At the DFT-r2SCAN level, Co1 Ga5 Y3 (space group #189) shows a minimum cobalt–gallium bond distance d_min of 2.63 angstrom, a minimum Ga–Ga interatomic distance of 2.71 angstrom and a minimum yttrium–cobalt bond distance d_min of 2.75 angstrom.